Calculated properties

[LDA (VWN)] TaNb3Mo4 [No. 47]: density of states within about 0.2 eV of the Fermi level = 0.611 states/eV per atom
[optB88-vdW] Ti4ZnInO2 [No. 187]: density of states within about 0.2 eV of the Fermi level = 0.703 states/eV per atom
[optB88-vdW] Pt2Al [No. 225]: density of states within about 0.2 eV of the Fermi level = 0.314 states/eV per atom, mean Fermi velocity = 9.600 10⁵ m/s
[LAK] Hf3VC4 [No. 47]: density of states within about 0.2 eV of the Fermi level = 0.277 states/eV per atom
[r2SCAN] TaNb2Mn3 [No. 123]: density of states within about 0.2 eV of the Fermi level = 0.286 states/eV per atom
[PBEsol+SOC] MnFe2Pd3 [No. 123] (remark: not the ground state): density of states within about 0.2 eV of the Fermi level = 0.680 states/eV per atom, largest spin moment on one atom = 3.655 μB, largest orbital moment on one atom, in size = 0.068 μB
[rSCAN] LaCu [No. 194]: density of states within about 0.2 eV of the Fermi level = 1.220 states/eV per atom, mean Fermi velocity = 3.238 10⁵ m/s
[r2SCAN+SOC] CuPt [No. 123]: density of states within about 0.2 eV of the Fermi level = 0.905 states/eV per atom